Q: What does LDA give for tetragonal HfO$_2$:Y,Nb (P42/nmc, 6.25% Y and 6.25% Nb relative to all cations) (σ = 0, single SQS configuration, Hf$_{28}$Y$_2$Nb$_2$O$_{64}$) (remark: not checked against measurements)?
A: The shortest edge of the pseudocubic cell is 5.011 Å, the middle edge of the pseudocubic cell is 5.033 Å and the longest edge of the pseudocubic cell is 5.097 Å.

Q: What does GGA-PBEsol give for Gd-doped antipolar orthorhombic Pbca ZrO$_2$ with 6.25% Gd on the cation sites and 1.56% charge-compensating O vacancies on the O sites (on a (111) polar-phase template at +2% epitaxial strain, in its own energetically favored orientation, one Zr$_{30}$Gd$_2$O$_{63}$ quasirandom configuration) (remark: not checked against measurements)?
A: The shortest edge of the pseudocubic cell is 5.095 Å, the middle edge of the pseudocubic cell is 5.142 Å and the longest edge of the pseudocubic cell is 5.295 Å.

Task: estimate the GGA-PBEsol result for Ca-doped monoclinic HfO$_2$ (P21/c) with Ca on 6.25% of cation sites and charge-compensating vacancies on 3.12% of O sites (on a (001) polar-phase template at -2% epitaxial strain, in its own energetically favored orientation, one Hf$_{30}$Ca$_2$O$_{62}$ quasirandom configuration) (remark: not checked against measurements).
Answer: shortest edge of the pseudocubic cell 4.921 Å, middle edge of the pseudocubic cell 5.133 Å and longest edge of the pseudocubic cell 5.374 Å

Q: What does LDA give for polar orthorhombic (Pca21) Hf$_{0.5}$Zr$_{0.5}$O$_2$ with Ti on 6.25% of the cation sites (on a (111) polar-phase template at +3% epitaxial strain, in its own energetically favored orientation, one Hf$_{15}$Zr$_{15}$Ti$_2$O$_{64}$ quasirandom configuration) (remark: not checked against measurements)?
A: The shortest edge of the pseudocubic cell is 5.037 Å, the middle edge of the pseudocubic cell is 5.040 Å and the longest edge of the pseudocubic cell is 5.265 Å.

Task: estimate the r2SCAN+rVV10 result for Sb-doped monoclinic Hf$_{0.5}$Zr$_{0.5}$O$_2$ (P21/c) with Sb on 18.8% of cation sites and charge-compensating vacancies on 4.69% of O sites (σ = 0, single SQS configuration, Hf$_{13}$Zr$_{13}$Sb$_6$O$_{61}$) (remark: not checked against measurements).
Answer: shortest edge of the pseudocubic cell 5.168 Å, middle edge of the pseudocubic cell 5.198 Å and longest edge of the pseudocubic cell 5.394 Å

Q: What does r²SCAN give for antipolar orthorhombic (Pbca) ZrO2 with Mo on 12.5% of the cation sites and compensating vacancies on 6.25% of the cation sites (stress-free, one quasi-random Zr26Mo4O64 cell) (remark: not checked against measurements)?
A: The shortest edge of the pseudocubic cell is 4.996 Å, the middle edge of the pseudocubic cell is 5.089 Å and the longest edge of the pseudocubic cell is 5.251 Å.

Q: What does LDA give for P42/nmc tetragonal HfO$_2$, Pr on 12.5% of cation sites, compensating O vacancies on 3.12% of O sites (σ = 0, single SQS configuration, Hf$_{28}$Pr$_4$O$_{62}$) (remark: not checked against measurements)?
A: The shortest edge of the pseudocubic cell is 5.072 Å, the middle edge of the pseudocubic cell is 5.076 Å and the longest edge of the pseudocubic cell is 5.107 Å.

Task: estimate the r2SCAN+rVV10 result for Co-doped antipolar orthorhombic Pbca HfO$_2$ with 3.12% Co on the cation sites and 1.56% charge-compensating O vacancies on the O sites (σ = 0, single SQS configuration, Hf$_{31}$CoO$_{63}$) (remark: not checked against measurements).
Answer: shortest edge of the pseudocubic cell 4.988 Å, middle edge of the pseudocubic cell 5.057 Å and longest edge of the pseudocubic cell 5.213 Å